DFT results

Within SCAN+rVV10, Co$_2$SiGe$_2$ (P-3m1, No. 164) is found to have a mean atomic volume of 12.6 Å³/atom.
SnZrBa$_2$O$_6$ (P4/mmm, No. 123) was studied in DFT-HSE06, where its mean atomic volume equals 14.4 Å³/atom.
TaV3P2 (I4mm) was studied in DFT-r2SCAN, where its mean atomic volume equals 13.4 Å³/atom.
Ga$_2$Mg$_6$Ca$_3$Sr (R3m, No. 160) was studied in DFT-r2SCAN, where its mean atomic volume equals 26.4 Å³/atom.
ZnRu$_2$V (P4/mmm, No. 123) (under uniaxial strain of -1.5% in the [110] direction) was studied in vdW-DF-cx, where its mean atomic volume equals 13.1 Å³/atom.
BiY$_3$O (Pm-3m, No. 221) was studied in TPSS, where its mean atomic volume equals 22.1 Å³/atom.
Within r2SCAN+SOC, InAuRhY (Pmmm, No. 47) is found to have a mean atomic volume of 19.6 Å³/atom.
Within DFT-r2SCAN, Cd4ZnSeTe4 (R3m) is found to have a mean atomic volume of 32.6 Å³/atom.
Within DFT-PBEsol, Zn$_2$Rb$_2$OSe$_2$ (C2/m, No. 12) is found to have a mean atomic volume of 23.4 Å³/atom.
Within DFT-r2SCAN, Zr$_2$MgC (R-3m, No. 166) is found to have a mean atomic volume of 18.9 Å³/atom.
Within HSEsol, Ga$_3$Co$_2$Ti$_3$ (P-62m, No. 189) is found to have a mean atomic volume of 13.7 Å³/atom.
BiK$_3$F$_6$ (R3, No. 146) was studied in DFT-PBEsol, where its mean atomic volume equals 19.9 Å³/atom.
Within DFT-r2SCAN, ZnMg$_6$O$_7$ (I4/mmm, No. 139) is found to have a mean atomic volume of 9.3 Å³/atom.
Within DFT-PBEsol, In2NAs (Pmc21) is found to have a mean atomic volume of 21.0 Å³/atom.
Within r2SCAN0, AuGaTe2 (I-42d) (+1.2% uniaxial strain along [110]) is found to have a mean atomic volume of 29.6 Å³/atom.
Within DFT (LDA), Al$_2$Ga$_3$BAs$_6$ (P3m1, No. 156) is found to have a mean atomic volume of 20.9 Å³/atom.